Computed values

r2SCAN ΔSCF on r2SCAN+rVV10 geometries predicts that a surface Ru atom (bonded to 6 Al and 4 Ru, and to Si of the adsorbate; 0.1 Å above the adsorbate-free surface's top heavy atom) beside reacted SiH2 (split into SiH (on Ru) and H (on Ru)) on pristine RuAl(110) (adsorption density 1.00 nm⁻²) (remark: its lab check passed, but had no case like this; other products may be lower) has a Ru 3d5/2 core-level shift with respect to the substrate line of 0.23 eV, a Ru 3d5/2 BE shift from the substrate line (initial-state part only) of 0.20 eV and a relaxation contribution to the Ru 3d5/2 chemical shift with respect to the substrate peak of 0.03 eV.